Simulation summary

formula & space group & case & theory & result \\
\hline
YRu$_2$GeSi & - & (100)-oriented film, ≈8-Å-thick layer & SOGGA & E$_{vac}$ − E$_F$ 4.41 eV \\
tetragonal YCuSb$_2$ & P4/nmm & - & hybrid DFT (HSE06) & calculated E$_{gap}$ 0.00 eV \\
tetragonal La$_5$Ga$_4$Al & P4/mmm & neutral $\mathrm{v_{Ga}}$ (site 1 of 2), supercell size: 40 atoms, reference: pure elements & r2SCAN+D4+SOC & defect formation enthalpy ΔH$_f$ 1.40 eV \\
(100)-oriented tetragonal Zr$_4$Cu$_3$ surface & I4/mmm & 8.0 Å slab & DFT (PBEsol) & DOS within ~0.2 eV of E$_F$ 1.037 states/eV per atom \\